Relaxed structures from a DFT study of an ordered monolayer of the carboxylic acid C7HF5O2 (R-COOH → RCOO* + ½ H2, R = pentafluorophenyl) on bare Ta(110)

They can include metastable forms, forms that only their symmetry keeps from distorting, and reference structures, such as a clean host or a free molecule. Many lattices were held, and may come from another functional. Learned potentials proposed many of the starting structures, and made any amorphous part.

A slab (14 C, 10 F, 4 O and 24 Ta atoms), relaxed in rev-vdW-DF2 with the first 12 atoms held:
52
Lattice="-4.754 5.3786 0 -3.8032 -5.3786 0 0 0 36" pbc="T T F"
Ta -2.852 -4.034 1
Ta -6.656 -1.345 1
Ta -3.803 -1.345 1
Ta -0.951 -1.345 1
Ta -4.754 1.345 1
Ta -1.902 1.345 1
Ta -4.754 -2.689 3.329
Ta -1.902 -2.689 3.329
Ta -5.705 0 3.329
Ta -2.852 0 3.329
Ta 0 0 3.329
Ta -3.803 2.689 3.329
Ta -4.765 1.34 5.644
Ta -1.924 1.331 5.562
Ta -7.587 1.363 5.637
Ta -6.669 -1.331 5.669
Ta -3.809 -1.325 5.713
Ta -5.692 4.033 5.684
Ta -4.904 -2.778 7.865
Ta -8.472 0.039 7.935
Ta -2.778 0.141 7.946
Ta -5.591 0.008 8.009
Ta -3.9 2.691 7.966
Ta -1.933 -2.733 8.057
O -1.422 -0.726 9.313
O -3.518 -2.557 9.462
O -4.16 -0.294 9.528
O -4.029 4.025 9.548
C -4.518 -1.63 9.806
C -5.365 3.597 9.819
F -6.265 0.223 11.056
F -3.754 1.764 11.134
C -5.035 -1.827 11.186
C -5.549 3.306 11.276
F -3.987 -3.977 11.53
F -2.519 -0.458 11.695
C -5.859 -0.859 11.776
C -4.708 2.367 11.88
C -4.717 -2.933 11.994
C -1.715 -1.45 12.131
C -6.298 -0.943 13.091
C -4.804 2.008 13.218
C -5.133 -3.026 13.321
C -1.836 -1.798 13.478
F -7.112 0.002 13.607
F -3.993 1.064 13.738
C -5.911 -2.02 13.883
C -5.758 2.615 14.029
F -4.786 -4.095 14.063
F -2.751 -1.194 14.26
F -6.334 -2.11 15.155
F -5.872 2.267 15.319

A slab (14 C, 10 F, 4 O and 24 Ta atoms), relaxed in rev-vdW-DF2 with the first 12 atoms held:
52
Lattice="-4.754 5.3786 0 -3.8032 -5.3786 0 0 0 36" pbc="T T F"
Ta -2.852 -4.034 1
Ta -6.656 -1.345 1
Ta -3.803 -1.345 1
Ta -0.951 -1.345 1
Ta -4.754 1.345 1
Ta -1.902 1.345 1
Ta -4.754 -2.689 3.329
Ta -1.902 -2.689 3.329
Ta -5.705 0 3.329
Ta -2.852 0 3.329
Ta 0 0 3.329
Ta -3.803 2.689 3.329
Ta -2.866 -4.04 5.621
Ta -4.745 1.337 5.559
Ta -1.884 1.347 5.612
Ta -3.793 -1.355 5.708
Ta -6.651 -1.348 5.698
Ta -0.955 -1.335 5.702
Ta -8.432 0.064 7.948
Ta -5.55 0.139 7.895
Ta -3.915 2.559 7.937
Ta -4.901 -2.734 8
Ta -2.668 0.055 8.029
Ta -2.068 -2.801 8.083
O -3.896 4.126 9.404
O -5.352 -1.255 9.503
C -6.549 -1.954 9.791
O -2.26 -2.46 10.126
O -2.712 -0.271 10.068
C -2.63 -1.379 10.72
F -4.674 -3.746 10.931
C -2.79 3.015 11.23
C -5.639 -3.249 11.748
F -4.644 4.438 11.801
F -4.544 0.417 11.853
C -3.009 -1.401 12.135
C -3.697 3.545 12.161
F -6.383 2.093 12.609
C -3.937 -0.478 12.657
C -2.498 -2.353 13.035
C -1.802 1.752 13.085
F -0.886 0.871 13.539
C -3.668 3.2 13.513
C -4.304 -0.488 13.997
C -2.721 2.296 13.979
C -2.836 -2.358 14.385
F -4.555 3.74 14.372
F -5.215 0.385 14.465
C -3.739 -1.415 14.871
F -2.317 -3.267 15.224
F -2.687 1.941 15.277
F -4.092 -1.419 16.164

A slab (14 C, 10 F, 4 O and 24 Ta atoms), relaxed in rev-vdW-DF2 with the first 12 atoms held:
52
Lattice="-4.754 5.3786 0 -3.8032 -5.3786 0 0 0 36" pbc="T T F"
Ta -2.852 -4.034 1
Ta -6.656 -1.345 1
Ta -3.803 -1.345 1
Ta -0.951 -1.345 1
Ta -4.754 1.345 1
Ta -1.902 1.345 1
Ta -4.754 -2.689 3.329
Ta -1.902 -2.689 3.329
Ta -5.705 0 3.329
Ta -2.852 0 3.329
Ta 0 0 3.329
Ta -3.803 2.689 3.329
Ta -4.75 1.346 5.608
Ta -1.902 1.347 5.615
Ta -2.86 -4.026 5.65
Ta -6.649 -1.338 5.677
Ta -3.799 -1.346 5.697
Ta -0.967 -1.343 5.653
Ta -3.82 -5.35 7.852
Ta -4.821 -2.74 7.943
Ta -5.638 0.098 7.95
Ta -3.858 2.658 7.946
Ta -1.959 -2.686 8.079
Ta -2.753 0.059 8.05
O -7.283 -0.858 9.262
O -5.094 -1.377 9.515
C -6.399 -1.891 9.716
O -2.253 -2.423 10.122
O -2.73 -0.237 10.093
C -2.659 -1.358 10.723
F -4.693 -3.736 10.949
C -2.789 3.078 11.142
F -4.67 4.504 11.59
C -5.692 -3.218 11.706
F -4.599 0.424 11.841
C -3.747 3.611 12.015
C -3.071 -1.403 12.128
C -4.007 -0.484 12.644
F -6.471 2.072 12.6
C -2.588 -2.374 13.023
C -1.938 1.778 13.04
C -3.794 3.266 13.367
F -1.064 0.877 13.534
C -2.889 2.345 13.884
C -4.4 -0.51 13.977
F -4.714 3.818 14.182
C -2.953 -2.396 14.366
F -5.319 0.357 14.438
C -3.858 -1.454 14.848
F -2.456 -3.322 15.201
F -2.93 1.997 15.184
F -4.235 -1.473 16.134

A slab (14 C, 10 F, 4 O and 24 Ta atoms), relaxed in rev-vdW-DF2 with the first 12 atoms held:
52
Lattice="-4.754 5.3786 0 -3.8032 -5.3786 0 0 0 36" pbc="T T F"
Ta -2.852 -4.034 1
Ta -6.656 -1.345 1
Ta -3.803 -1.345 1
Ta -0.951 -1.345 1
Ta -4.754 1.345 1
Ta -1.902 1.345 1
Ta -4.754 -2.689 3.329
Ta -1.902 -2.689 3.329
Ta -5.705 0 3.329
Ta -2.852 0 3.329
Ta 0 0 3.329
Ta -3.803 2.689 3.329
Ta -3.822 -1.364 5.639
Ta -6.643 -1.342 5.645
Ta -5.681 4.047 5.562
Ta -7.599 1.325 5.713
Ta -4.738 1.331 5.668
Ta -1.912 1.346 5.684
Ta -2.934 -0.039 7.939
Ta -6.504 2.776 7.865
Ta -4.826 5.235 7.945
Ta -5.815 -0.008 8.011
Ta -3.704 2.686 7.967
Ta -4.72 -2.649 8.059
O -1.424 0.727 9.315
O -3.131 -2.829 9.461
O -7.246 0.286 9.529
O -3.571 1.352 9.552
C -6.888 1.62 9.807
C -2.237 1.782 9.823
F -5.138 -0.231 11.054
F -3.848 3.613 11.138
C -6.37 1.818 11.185
C -2.054 2.07 11.281
F -2.659 -1.409 11.527
F -4.134 -4.924 11.7
C -5.545 0.85 11.775
C -2.896 3.009 11.885
C -1.933 -2.454 11.994
C -4.939 -3.933 12.137
C -5.108 0.933 13.091
C -6.603 -2.011 13.223
C -6.275 3.015 13.322
C -4.823 -3.589 13.485
F -4.29 -0.009 13.606
F -7.415 -1.066 13.74
C -5.499 2.008 13.884
C -5.655 -2.623 14.036
F -1.869 -1.296 14.064
F -3.913 -4.197 14.27
F -5.083 2.093 15.159
F -5.543 -2.28 15.328

A slab (14 C, 10 F, 4 O and 28 Ta atoms), relaxed in rev-vdW-DF2 with the first 14 atoms held:
56
Lattice="-9.5081 2.6893 0 -0.9508 -5.3786 0 0 0 36" pbc="T T F"
Ta -2.852 -4.034 1
Ta -9.508 -1.345 1
Ta -6.656 -1.345 1
Ta -3.803 -1.345 1
Ta -0.951 -1.345 1
Ta -7.606 1.345 1
Ta -4.754 1.345 1
Ta -7.606 -2.689 3.329
Ta -4.754 -2.689 3.329
Ta -1.902 -2.689 3.329
Ta -8.557 0 3.329
Ta -5.705 0 3.329
Ta -2.852 0 3.329
Ta 0 0 3.329
Ta -3.816 -1.358 5.606
Ta -0.949 -1.321 5.606
Ta -7.598 1.316 5.606
Ta -2.854 -4.021 5.676
Ta -9.501 -1.355 5.681
Ta -6.651 -1.359 5.677
Ta -4.746 1.341 5.702
Ta -7.66 -2.791 7.906
Ta -2.958 -0.065 7.895
Ta -8.505 0.061 7.932
Ta -4.602 -2.668 8.044
Ta -1.81 -2.6 7.955
Ta -5.782 -0.108 8.018
Ta -0.127 -0.052 7.966
O -6.212 -1.857 9.345
O -8.457 -1.43 9.405
O -4.098 -4.162 9.55
O -1.755 -4.123 9.463
C -7.216 -0.859 9.768
C -2.934 -3.446 9.862
F -5.614 1.214 10.803
F -1.199 -1.401 10.883
C -7.194 -0.506 11.217
C -2.832 -3.094 11.319
C -6.387 0.533 11.685
C -1.93 -2.122 11.772
F -8.843 -2.145 11.857
F -3.335 0.505 12.041
C -8.035 -1.106 12.173
C -3.495 -3.811 12.329
C -6.375 0.954 13.007
C -1.718 -1.847 13.118
F -6.539 -3.395 13.39
F -0.833 -0.892 13.483
C -8.066 -0.682 13.499
C -3.319 -3.538 13.685
C -7.228 0.348 13.926
C -2.428 -2.548 14.089
F -8.885 -1.289 14.383
F -3.96 -4.284 14.607
F -7.247 0.753 15.204
F -2.239 -2.287 15.392

A slab (14 C, 10 F, 4 O and 28 Ta atoms), relaxed in rev-vdW-DF2 with the first 14 atoms held:
56
Lattice="-9.5081 2.6893 0 -0.9508 -5.3786 0 0 0 36" pbc="T T F"
Ta -2.852 -4.034 1
Ta -9.508 -1.345 1
Ta -6.656 -1.345 1
Ta -3.803 -1.345 1
Ta -0.951 -1.345 1
Ta -7.606 1.345 1
Ta -4.754 1.345 1
Ta -7.606 -2.689 3.329
Ta -4.754 -2.689 3.329
Ta -1.902 -2.689 3.329
Ta -8.557 0 3.329
Ta -5.705 0 3.329
Ta -2.852 0 3.329
Ta 0 0 3.329
Ta -3.816 -1.357 5.606
Ta -0.949 -1.322 5.605
Ta -7.597 1.316 5.607
Ta -2.854 -4.021 5.676
Ta -9.5 -1.355 5.682
Ta -6.651 -1.358 5.677
Ta -4.746 1.343 5.702
Ta -7.663 -2.786 7.91
Ta -2.958 -0.066 7.896
Ta -8.502 0.063 7.935
Ta -4.6 -2.668 8.042
Ta -1.807 -2.599 7.955
Ta -5.78 -0.105 8.015
Ta -0.129 -0.054 7.962
O -6.205 -1.856 9.339
O -8.446 -1.418 9.416
O -4.09 -4.162 9.55
O -1.747 -4.128 9.461
C -7.202 -0.852 9.77
C -2.924 -3.449 9.862
F -5.594 1.224 10.799
F -1.186 -1.408 10.881
C -7.166 -0.503 11.22
C -2.816 -3.102 11.319
C -6.354 0.534 11.685
C -1.91 -2.135 11.772
F -8.803 -2.148 11.869
F -3.313 0.492 12.04
C -7.991 -1.112 12.183
C -3.47 -3.827 12.329
C -6.325 0.945 13.011
C -1.686 -1.87 13.117
F -6.487 -3.403 13.39
F -0.798 -0.916 13.482
C -8.003 -0.701 13.514
C -3.279 -3.568 13.686
C -7.161 0.328 13.937
C -2.385 -2.58 14.09
F -8.806 -1.32 14.404
F -3.914 -4.319 14.608
F -7.162 0.723 15.218
F -2.182 -2.331 15.392

A slab (14 C, 10 F, 4 O and 28 Ta atoms), relaxed in rev-vdW-DF2 with the first 14 atoms held:
56
Lattice="8.5572 8.0679 0 -3.8032 2.6893 0 0 0 36" pbc="T T F"
Ta -1.902 1.345 1
Ta 0.951 1.345 1
Ta 0 4.034 1
Ta 2.852 4.034 1
Ta 1.902 6.723 1
Ta 4.754 6.723 1
Ta 3.803 9.412 1
Ta 0 0 3.329
Ta -0.951 2.689 3.329
Ta 1.902 2.689 3.329
Ta 0.951 5.379 3.329
Ta 3.803 5.379 3.329
Ta 2.852 8.068 3.329
Ta 5.705 8.068 3.329
Ta 0 4.018 5.614
Ta 2.825 4.034 5.603
Ta 1.883 6.745 5.646
Ta 3.814 9.417 5.631
Ta 0.954 1.322 5.682
Ta 4.747 6.739 5.684
Ta 6.674 9.394 5.689
Ta 0.915 5.339 7.815
Ta 3.689 5.349 7.893
Ta 2.855 8.126 7.946
Ta -0.881 2.682 7.976
Ta 1.891 2.69 7.96
Ta 5.669 7.99 8.02
Ta 4.762 10.701 7.977
O -2.238 3.636 9.347
O 4.133 7.017 9.317
O 5.201 5.016 9.438
O -0.651 1.303 9.589
C 0.591 1.917 9.78
C 5.358 6.374 9.772
F -0.62 5.44 10.673
F 5.08 8.923 10.941
C 0.845 2.485 11.141
C 5.613 6.613 11.221
C 2.122 2.926 11.522
F 2.405 7.019 11.732
F -1.449 2.37 11.843
C 5.432 7.892 11.765
C -0.165 2.707 12.091
C 2.174 8.293 12.128
C 2.389 3.555 12.729
F 3.645 3.942 13.035
C 5.552 8.164 13.122
C 0.079 3.325 13.318
C 6.122 5.858 13.491
C 1.359 3.76 13.645
F 5.301 9.397 13.609
C 5.904 7.136 13.997
F -0.934 3.507 14.19
F 2.668 7.547 14.326
F 1.603 4.358 14.821
F 6.03 7.379 15.31

A slab (14 C, 10 F, 4 O and 28 Ta atoms), relaxed in rev-vdW-DF2 with the first 14 atoms held:
56
Lattice="-9.5081 2.6893 0 -0.9508 -5.3786 0 0 0 36" pbc="T T F"
Ta -2.852 -4.034 1
Ta -9.508 -1.345 1
Ta -6.656 -1.345 1
Ta -3.803 -1.345 1
Ta -0.951 -1.345 1
Ta -7.606 1.345 1
Ta -4.754 1.345 1
Ta -7.606 -2.689 3.329
Ta -4.754 -2.689 3.329
Ta -1.902 -2.689 3.329
Ta -8.557 0 3.329
Ta -5.705 0 3.329
Ta -2.852 0 3.329
Ta 0 0 3.329
Ta -9.526 -1.362 5.599
Ta -3.792 -1.364 5.615
Ta -6.656 -1.333 5.61
Ta -2.857 -4.044 5.679
Ta -0.942 -1.34 5.692
Ta -7.608 1.348 5.672
Ta -4.746 1.333 5.691
Ta -8.666 -0.093 7.873
Ta -2.932 -0.064 7.942
Ta -1.975 -2.767 7.987
Ta -10.314 -2.674 8.034
Ta -7.527 -2.631 7.968
Ta -4.699 -2.621 7.951
Ta -5.85 -0.069 7.953
O -2.382 -4.541 9.309
O -4.58 -4.001 9.518
O -8.932 1.186 9.519
O -6.581 1.2 9.451
C -3.278 -3.491 9.779
C -7.762 1.888 9.852
F -7 -1.489 10.949
F -4.099 -0.982 10.882
C -3.068 -3.114 11.21
C -8.614 -3.206 11.322
C -3.506 -1.879 11.708
C -7.711 -2.259 11.814
F -1.184 0.142 11.81
F -9.194 0.418 11.958
C -2.49 -3.973 12.154
C -8.327 1.406 12.294
C -3.347 -1.498 13.035
C -7.474 -2.067 13.17
F -3.757 -0.28 13.446
C -2.299 -3.61 13.485
F -6.579 -1.139 13.578
C -8.122 1.593 13.659
C -2.725 -2.363 13.933
C -8.164 -2.832 14.107
F -1.75 -4.485 14.353
F -8.796 0.833 14.547
F -2.551 -2.002 15.213
F -7.955 -2.65 15.42

A slab (14 C, 10 F, 4 O and 28 Ta atoms), relaxed in rev-vdW-DF2 with the first 14 atoms held:
56
Lattice="-9.5081 2.6893 0 -0.9508 -5.3786 0 0 0 36" pbc="T T F"
Ta -2.852 -4.034 1
Ta -9.508 -1.345 1
Ta -6.656 -1.345 1
Ta -3.803 -1.345 1
Ta -0.951 -1.345 1
Ta -7.606 1.345 1
Ta -4.754 1.345 1
Ta -7.606 -2.689 3.329
Ta -4.754 -2.689 3.329
Ta -1.902 -2.689 3.329
Ta -8.557 0 3.329
Ta -5.705 0 3.329
Ta -2.852 0 3.329
Ta 0 0 3.329
Ta -5.691 -4.027 5.636
Ta -9.525 -1.355 5.637
Ta -0.949 -1.338 5.636
Ta -2.876 -4.063 5.69
Ta -6.643 -1.331 5.656
Ta -3.799 -1.348 5.659
Ta -7.598 1.337 5.664
Ta -0.985 -5.349 7.886
Ta -1.847 -2.73 7.921
Ta -8.623 -0.011 7.907
Ta -5.712 0.045 7.933
Ta -7.586 -2.738 7.959
Ta -4.752 -2.682 7.974
Ta -2.864 -0.067 8.083
O -8.197 1.758 9.28
O -3.286 -1.783 9.371
O -7.106 -0.236 9.475
O -4.022 -3.92 9.588
C -6.971 1.149 9.75
C -2.87 -3.142 9.87
F -0.916 -1.344 10.886
F -8.742 -1.829 11.196
C -6.653 1.431 11.178
C -2.453 -3.131 11.296
F -5.443 -0.637 11.423
C -1.473 -2.235 11.75
C -8.001 -2.772 11.835
F -2.913 0.411 11.959
C -5.908 0.523 11.953
C -2.946 -4.019 12.267
C -1.008 -2.208 13.056
C -7.669 -2.506 13.159
C -5.602 0.754 13.291
F -9.552 1.36 13.413
C -2.503 -4.004 13.589
F -8.064 -1.347 13.733
C -6.945 -3.435 13.901
C -1.529 -3.095 13.995
F -4.933 -0.176 14
F -2.063 0.499 14.478
F -6.639 -3.192 15.186
F -1.091 -3.082 15.263

A slab (14 C, 10 F, 4 O and 32 Ta atoms), relaxed in rev-vdW-DF2 with the first 16 atoms held:
60
Lattice="1.9016 10.7572 0 -5.7048 0 0 0 0 36" pbc="T T F"
Ta -4.754 1.345 1
Ta -1.902 1.345 1
Ta -2.852 4.034 1
Ta 0 4.034 1
Ta -3.803 6.723 1
Ta -0.951 6.723 1
Ta -1.902 9.412 1
Ta 0.951 9.412 1
Ta -2.852 0 3.329
Ta 0 0 3.329
Ta -3.803 2.689 3.329
Ta -0.951 2.689 3.329
Ta -1.902 5.379 3.329
Ta 0.951 5.379 3.329
Ta -2.852 8.068 3.329
Ta 0 8.068 3.329
Ta -1.895 1.344 5.583
Ta -2.855 4.023 5.613
Ta -3.796 6.723 5.583
Ta 0.948 9.401 5.613
Ta -4.758 1.351 5.705
Ta 0.003 4.03 5.713
Ta -0.954 6.73 5.704
Ta -1.899 9.408 5.713
Ta -1.017 2.476 7.947
Ta -1.876 5.215 7.942
Ta -2.918 7.854 7.947
Ta -3.781 10.593 7.942
Ta -2.773 0.156 7.97
Ta -3.836 2.904 8.042
Ta -4.671 5.533 7.971
Ta -0.033 8.283 8.041
O -0.464 5.002 9.467
O -2.369 10.381 9.467
O 0.344 2.796 9.571
O -1.557 8.175 9.571
C 0.606 4.165 9.812
C -1.297 9.545 9.812
F -2.777 2.886 10.76
F 1.024 8.264 10.763
C -4.538 4.451 11.166
C -0.734 9.835 11.164
C -3.362 3.811 11.581
C 0.442 9.196 11.58
F -4.332 0.657 11.836
F -0.53 6.029 11.84
C -3.167 0.009 12.073
C 0.633 5.378 12.078
C -2.718 4.084 12.778
C 1.092 9.478 12.771
F -1.563 3.458 13.088
F -3.459 8.851 13.083
C -2.537 0.308 13.281
C -4.447 5.667 13.292
C -3.261 5.03 13.646
C 0.555 10.434 13.632
F -3.098 1.2 14.123
F 0.694 6.555 14.136
F -2.649 5.315 14.807
F 1.178 10.736 14.783

A slab (14 C, 10 F, 4 O and 32 Ta atoms), relaxed in rev-vdW-DF2 with the first 16 atoms held:
60
Lattice="6.6556 5.3786 0 -4.754 5.3786 0 0 0 36" pbc="T T F"
Ta 0.951 1.345 1
Ta -2.852 4.034 1
Ta 0 4.034 1
Ta 2.852 4.034 1
Ta -0.951 6.723 1
Ta 1.902 6.723 1
Ta 4.754 6.723 1
Ta 0.951 9.412 1
Ta 0 0 3.329
Ta -0.951 2.689 3.329
Ta 1.902 2.689 3.329
Ta -1.902 5.379 3.329
Ta 0.951 5.379 3.329
Ta 3.803 5.379 3.329
Ta 0 8.068 3.329
Ta 2.852 8.068 3.329
Ta 0.943 1.325 5.588
Ta -0.957 6.741 5.593
Ta 1.894 6.704 5.59
Ta 4.747 6.739 5.591
Ta -2.855 4.036 5.685
Ta 0.011 4.025 5.695
Ta 2.851 4.037 5.686
Ta 0.961 9.402 5.695
Ta 1.702 2.609 7.901
Ta 2.652 7.99 7.903
Ta -1.123 2.568 7.982
Ta -4.543 5.439 8.044
Ta 1.16 5.44 8.045
Ta -1.749 5.492 7.954
Ta 3.955 5.492 7.954
Ta -0.174 7.955 7.991
O -1.774 3.914 9.423
O 3.94 3.926 9.44
O 1.592 3.942 9.555
O 2.536 9.33 9.558
C -2.91 4.646 9.801
C 2.793 4.649 9.8
F 0.783 6.33 10.835
F -0.086 1.023 10.881
C -2.807 5.187 11.189
C 2.869 5.216 11.18
F -0.747 4.055 11.738
C -3.798 6.045 11.687
C 1.839 6.042 11.653
F 4.979 4.202 11.76
C -1.764 4.875 12.081
C 3.92 4.978 12.083
C 1.827 6.601 12.923
C 0.981 1.195 12.971
F 0.798 7.372 13.325
F 0 2.011 13.401
C -1.719 5.392 13.376
C 3.93 5.525 13.368
C -2.722 6.245 13.827
C 2.886 6.344 13.793
F -0.709 5.049 14.201
F 4.943 5.238 14.209
F 2.89 6.869 15.029
F -2.682 6.745 15.073

A slab (32 Ta atoms), relaxed in rev-vdW-DF2 with the first 16 atoms held:
32
Lattice="6.6556 5.3786 0 -4.754 5.3786 0 0 0 36" pbc="T T F"
Ta 0.951 1.345 1
Ta -2.852 4.034 1
Ta 0 4.034 1
Ta 2.852 4.034 1
Ta -0.951 6.723 1
Ta 1.902 6.723 1
Ta 4.754 6.723 1
Ta 0.951 9.412 1
Ta 0 0 3.329
Ta -0.951 2.689 3.329
Ta 1.902 2.689 3.329
Ta -1.902 5.379 3.329
Ta 0.951 5.379 3.329
Ta 3.803 5.379 3.329
Ta 0 8.068 3.329
Ta 2.852 8.068 3.329
Ta 0.949 1.34 5.654
Ta -2.85 4.031 5.654
Ta 0 4.03 5.655
Ta 2.85 4.03 5.656
Ta -0.951 6.72 5.655
Ta 1.901 6.722 5.656
Ta 4.753 6.72 5.656
Ta 0.953 9.412 5.655
Ta -0.95 2.691 7.9
Ta 1.896 2.689 7.898
Ta -4.753 5.377 7.896
Ta -1.899 5.372 7.899
Ta 0.95 5.378 7.902
Ta 3.8 5.376 7.899
Ta 0 8.07 7.895
Ta 2.858 8.063 7.902

A slab (14 C, 10 F, 4 O and 32 Ta atoms), relaxed in rev-vdW-DF2 with the first 16 atoms held:
60
Lattice="6.6556 5.3786 0 -4.754 5.3786 0 0 0 36" pbc="T T F"
Ta 0.951 1.345 1
Ta -2.852 4.034 1
Ta 0 4.034 1
Ta 2.852 4.034 1
Ta -0.951 6.723 1
Ta 1.902 6.723 1
Ta 4.754 6.723 1
Ta 0.951 9.412 1
Ta 0 0 3.329
Ta -0.951 2.689 3.329
Ta 1.902 2.689 3.329
Ta -1.902 5.379 3.329
Ta 0.951 5.379 3.329
Ta 3.803 5.379 3.329
Ta 0 8.068 3.329
Ta 2.852 8.068 3.329
Ta 0.008 4.016 5.6
Ta -2.843 4.054 5.583
Ta 2.861 4.054 5.581
Ta 0.959 9.397 5.595
Ta 0.95 1.342 5.689
Ta -0.959 6.733 5.693
Ta 1.904 6.719 5.686
Ta 4.746 6.737 5.695
Ta 2.105 2.781 7.891
Ta 3.057 8.165 7.888
Ta -0.767 2.803 8.02
Ta -2.105 5.313 8.03
Ta 0.797 5.263 7.973
Ta 3.605 5.315 8.025
Ta 6.496 5.273 7.975
Ta 0.181 8.178 7.989
O 0.848 6.842 9.441
O -0.132 1.454 9.48
O -2.521 6.805 9.501
O 3.198 6.804 9.496
C -3.714 6.096 9.814
C 1.996 6.118 9.807
F 2.184 8.858 10.927
F 4.243 4.886 11.034
C 1.982 5.665 11.228
C -3.705 5.716 11.267
F -0.317 6.258 11.665
F 1.674 2.564 11.847
C 3.149 5.142 11.808
C 2.632 9.828 11.759
C 0.881 5.788 12.092
C 1.413 1.292 12.228
C 2.731 9.5 13.108
C 3.252 4.825 13.156
C 0.958 5.458 13.444
F 2.42 8.255 13.53
F 4.405 4.322 13.65
C -3.235 6.374 13.582
C 2.152 4.998 13.992
C -3.521 5.084 14.028
F -0.124 5.62 14.235
F 1.895 1.945 14.462
F 2.237 4.712 15.3
F -3.424 4.776 15.331

A slab (32 Ta atoms), relaxed in rev-vdW-DF2 with the first 16 atoms held:
32
Lattice="1.9016 10.7572 0 -5.7048 0 0 0 0 36" pbc="T T F"
Ta -4.754 1.345 1
Ta -1.902 1.345 1
Ta -2.852 4.034 1
Ta 0 4.034 1
Ta -3.803 6.723 1
Ta -0.951 6.723 1
Ta -1.902 9.412 1
Ta 0.951 9.412 1
Ta -2.852 0 3.329
Ta 0 0 3.329
Ta -3.803 2.689 3.329
Ta -0.951 2.689 3.329
Ta -1.902 5.379 3.329
Ta 0.951 5.379 3.329
Ta -2.852 8.068 3.329
Ta 0 8.068 3.329
Ta -4.755 1.345 5.667
Ta -1.902 1.345 5.666
Ta -2.853 4.035 5.667
Ta -0.001 4.034 5.665
Ta -3.804 6.724 5.666
Ta -0.951 6.724 5.666
Ta -1.902 9.413 5.665
Ta 0.95 9.413 5.667
Ta 0 0.005 7.894
Ta -3.805 2.687 7.893
Ta -0.95 2.693 7.891
Ta -4.754 5.375 7.89
Ta -1.902 5.384 7.894
Ta -2.851 8.072 7.891
Ta -0.002 8.065 7.893
Ta -0.951 10.754 7.891
